SrTl2O2 (space group R-3m), sheet, 3 layers by MACE-MPA-0+D3(BJ) (machine-learned potential) → cleaving energy 0.37 J m⁻²
GeSSe (space group No. 25), 2D sheet, 1-layer slab by rVV10 → cleaving energy 0.34 J m⁻²
AuInTe2 (space group Pccm), sheet, 4 layers by PET-OMat-S+D3(BJ) (machine-learned potential) → cleaving energy 0.44 J m⁻²
CdI2 (space group No. 164), 2D sheet, number of layers: 2 by r²SCAN+D3(BJ) → cleaving energy 0.20 J m⁻²
TlF (space group No. 57), 2D sheet, 1-layer slab by LDA (remark: doubtful) → cleaving energy 0.30 J m⁻²
CrGaSe3 (space group No. 36), 2D sheet, number of layers: 2 by rVV10 → cleaving energy 0.39 J m⁻²
PbCdI4 (space group No. 12), 2D sheet, number of layers: 2 by rVV10 → cleaving energy 0.27 J m⁻²
MnS2 (space group No. 166), 2D sheet, number of layers: 2 by rev-vdW-DF2 → cleaving energy 0.37 J m⁻²
Sb2STe2 (space group No. 166), 2D sheet, 1-layer slab by r²SCAN+D3(BJ) → cleaving energy 0.33 J m⁻²
GaBNP (space group C2/m), sheet, 2 layers by HSE06+D3 → cleaving energy 0.35 J m⁻²
WMoS3Se (space group No. 10), 2D sheet, 1-layer slab by rVV10 → cleaving energy 0.46 J m⁻²
C3NH5Br (space group No. 2), 2D sheet, number of layers: 2 by PET-OMat-S+D3(BJ) (machine-learned potential) → cleaving energy 0.24 J m⁻²
Mo2SeTe3 (space group No. 6), 2D sheet, number of layers: 2 by rVV10 → cleaving energy 0.44 J m⁻²
CaZnAsCl (space group R-3m), sheet, 1 layer by LDA → cleaving energy 0.25 J m⁻²
CuSO4 (space group No. 11), 2D sheet, 1-layer slab by rVV10 (remark: not the ground state) → cleaving energy 0.29 J m⁻²
TiVPtSe6 (space group No. 8), 2D sheet, 1-layer slab by rVV10 → cleaving energy 0.45 J m⁻²
AgSeO3 (space group P21/m), sheet, 2 layers by rVV10 → cleaving energy 0.63 J m⁻²
YBiO2I2 (space group No. 99), 2D sheet, number of layers: 2 by rVV10 → cleaving energy 0.35 J m⁻²
In7GaSe8 (space group No. 8), 2D sheet, number of layers: 2 by MACE-MPA-0+D3(BJ) (machine-learned potential) → cleaving energy 0.28 J m⁻²
ZnTe (space group No. 166), 2D sheet, 1-layer slab by LDA → cleaving energy 0.24 J m⁻²
YHBrI (space group P-3m1), sheet, 2 layers by r²SCAN+D3(BJ) → cleaving energy 0.24 J m⁻²
monoclinic 1T'-WTe2, 2D sheet, number of layers: 4 by r²SCAN+D3(BJ) → cleaving energy 0.45 J m⁻²
CrGe2F6 (space group No. 2), 2D sheet, 1-layer slab by rVV10 → cleaving energy 0.26 J m⁻²
Tl2HfSe3 (space group No. 11), 2D sheet, number of layers: 2 by r²SCAN+rVV10 → cleaving energy 0.51 J m⁻²